{"formula": "CeB6", "sg": "Pm-3m", "xc": "rev-vdW-DF2", "formation energy [eV per atom]": -0.52, "measured": "formation enthalpy = -351.6 kJ/mol (298 K)"}